Calculated properties

RPBE//r2SCAN+rVV10 gives the reaction SiH3CH3(g) → SiH2CH3* + H* (dissociative adsorption) at two top atoms that surface each other across a trough (bare Si and bare Si) on otherwise hydrogen-terminated Si(110) surface (1.25 nm² slab cell) (remark: not checked against measurements) a ΔE_ads before reaction (negative if bound) of 0.22 eV and a reaction energy ΔE, separated reactants → product of -1.79 eV.